At the vdW-DF3-opt2 level, PtFeHf4 (101) (space group P4/mcc) (8.3 Å film) shows a mean density of states in a window of roughly ±0.2 eV centred on E_F of 1.096 states/eV per atom.
According to PBEsol, the (11-20) surface of CsSmS2 (space group R-3m) (6.2 Å film) (remark: doubtful: the average over energy may be far from the value at the Fermi level itself, and can even change the other way) has a mean density of states in a window of roughly ±0.2 eV centred on E_F of 2.099 states/eV per atom.